Calculated properties

Calculations on a 2D sheet of Sr2SeBr2 [R-3m] (1 layer) with HSE12 yield a calculated smallest valence-to-conduction band gap at the same k-point of 5.189 eV.

With TM, we obtain for the (010) surface of Ag2CdSiS3Te [Cm] (7.9 Å film) a calculated energy gap of 1.77 eV.

Calculations on a neutral interstitial lithium atom in BeCdGe2As4 [I-4] (32-atom cell, from the pure elements) with DFT-r2SCAN yield an E_form of -0.02 eV.

With DFT-PBEsol, we obtain for the BaRu2O6 (100) surface [Pbam] (12.0 Å film) a surface energy of 0.85 J/m².

Calculations on Pd6InSn7 [Cm] with DFT-r2SCAN yield a DOS within ~0.4 eV of E_F of 0.351 states/eV per atom and an energy of mixing ΔE_mix (reference states: Pd3In4 and Pd3Sn4, both in space group C2/m) of -9.812 meV atom⁻¹.

With DFT-r2SCAN, we obtain for a neutral rhodium-site vacancy in Y2Rh3Cu [R-3m] (24-atom cell) a DOS within ~0.4 eV of E_F of 0.685 states/eV per atom.

With r2SCAN+rVV10, we obtain for Hf4Pt3Au [Pm] a DOS within ~0.4 eV of E_F of 0.580 states/eV per atom.

With DFT-PBEsol, we obtain for the Pd4Au3Al (100) surface [I4/mmm] (8.2 Å film) a calculated energy gap of 0.00 eV.